Crystal; Symmetry; System; Theory; Calculated energy band gap [eV]
NiFe; I41/amd; (101) surface, 12.5 Å film; r²SCAN; 0.00
Sr8Ca; I4/mmm; (001) surface, 8.8 Å film; HSE06; 0.00
WCo(10-10); P6_3/mmc, No. 194; 4.1 Å slab; HSE06; 0.00
Ti2V3Cu; R-3m, No. 166; -; HSE06; 0.00